DFT results

Within DFT-r2SCAN, interstitial W in corundum (Al₂O₃) (in its lowest form at each charge) (remark: the supercell may bias an open shell's anisotropy; not checked against measurements) is found to have a slope of defect formation energy vs. (001) biaxial tensile strain, charge state +2, Fermi level at VBM of -340 meV/% and a formation energy strain slope, uniaxial tension ∥ [100], q = +2, E_F − E_VBM = 0 of -120 meV/%. A W-for-In substitution adjacent to the Ga vacancy in monoclinic InGaZnO₄ in P2/m (with its cations ordered, in its lowest form at each charge) was studied in DFT-HSE06 (remark: the supercell may bias an open shell's anisotropy; not checked against measurements), where its slope of defect formation energy vs. (001) biaxial tensile strain, charge state +1, Fermi level at VBM equals 43 meV/% and its formation energy strain slope, uniaxial tension ∥ [100], q = +1, E_F − E_VBM = 0 equals 13 meV/%. A Zr-for-Hf substitution in orthorhombic HfO₂ in Pca2₁ (in its lowest form at each charge) was studied in DFT-r2SCAN (remark: the supercell may bias an open shell's anisotropy; not checked against measurements), where its slope of defect formation energy vs. (001) biaxial tensile strain, charge state -1, Fermi level at VBM equals -60 meV/% and its formation energy strain slope, uniaxial tension ∥ [100], q = -1, E_F − E_VBM = 0 equals 12 meV/%.